tetragonal Co₂NbSi₂ (No. 139), +0.8% isotropic strain within the (100) plane
functional: HSE06
computed E_gap: 0.00 eV

tetragonal NbNiTa₂ (No. 123)
functional: PBEsol
electronic density of states near the Fermi level (within about 0.2 eV): 1.010 states/eV per atom
mean magnitude of the group velocity on the Fermi surface: 3.598 10⁵ m/s
G_H: 54.12 GPa
E_VRH: 149.3 GPa
C11: 269.7 GPa
C12: 212.1 GPa

CaSnSeO6 (P312)
functional: v2-sregTM
electron effective mass m*: 0.45 m₀

trigonal BaBiGa (No. 156)
functional: PET-OMAD-S (machine-learned potential)
K_0: 30 GPa

rhombohedral Al₃Sc₂Zn (No. 166)
functional: r2SCAN
unit-cell edge length a: 5.339 Å
unit cell dimension c: 12.81 Å
density: 3.723 g cm⁻³
average distance from each atom to its closest neighbor: 2.784 Å

cubic GaIrRhZn (No. 216), +3% isotropic strain within the (110) plane
functional: PBEsol
electronic density of states near the Fermi level (within about 0.2 eV): 0.264 states/eV per atom
mean magnitude of the group velocity on the Fermi surface: 8.521 10⁵ m/s
strain energy: 26.17 meV atom⁻¹
mean in-plane stress (negative in compression): 9.734 GPa

monoclinic BrClFr₃H (No. 12)
functional: PBE0+SOC
computed E_gap: 4.24 eV

Mg2Zr2Ag (I4/mmm)
functional: HSE06
electronic density of states near the Fermi level (within about 0.2 eV): 0.446 states/eV per atom

rhombohedral CsLi₂Sb (No. 166)
functional: AM05
electron effective mass m*: 0.23 m₀

SrHfO3 (Cmcm), +2% biaxial strain in the (001) plane, other dimensions held
functional: GLLB-SC
computed E_gap: 7.02 eV
lab value: unstrained SrHfO3 (cubic perovskite, Pm-3m): band gap = 6.1 eV

trigonal ordered Sn₀.₅Ge₀.₂₅Si₀.₂₅ (No. 156)
functional: PET-OMAD-S (machine-learned potential)
remark: without LO-TO splitting
ω_max(Γ): 320 cm^-1

rhombohedral S₂Sc₂Se (No. 166)
functional: LDA
K_0: 40 GPa

tetragonal InMg₂Rh₃ (No. 123)
functional: HSE06
computed E_gap: 0.00 eV

rhombohedral PtSr₂Zn (No. 160)
functional: PBEsol
min. optical phonon freq. at Γ (imag. as negative): 76.46 cm^-1

corundum O₃V₂ (No. 167), under biaxial strain of +2% in the (11-20) plane, other dimensions fixed
functional: mBEEF
computed E_gap: 0.00 eV
lab value: unstrained O3V2 (phase not stated): band gap = 0.66 eV (70 K)

Au2SnSb2 (R-3m)
functional: r2SCAN
formation energy from the elements: -0.05 eV atom⁻¹